Computed values

HISS predicts that a Si vacancy close to the interface of a Si0.5Ge0.5 epilayer pseudomorphically strained to Si(001) (in the Si0.5Ge0.5, 2.1 Å away from interface 1, site bonded to 1 germanium and 3 silicon atoms) (remark: one site in one model; shallow levels aren't counted) has a charge state with minimum formation energy at the Si0.5Ge0.5 VBM of 0.00 e and a thermodynamically stable charge state at EF = E_CBM in Si0.5Ge0.5 of -2 e.
HISS predicts that a Ge vacancy near the interface of SiO2 on Si0.5Ge0.5(001) strained to Si (9.0 Å into the Si0.5Ge0.5 from interface 2, at a site bonded to 2 Ge + 2 Si) (remark: one site in one model; shallow levels aren't counted; a nearby site is lower; a lower state of another sort isn't counted) has a charge state with minimum formation energy at the Si0.5Ge0.5 VBM of 0.00 e and a thermodynamically stable charge state at EF = E_CBM in Si0.5Ge0.5 of -2 e.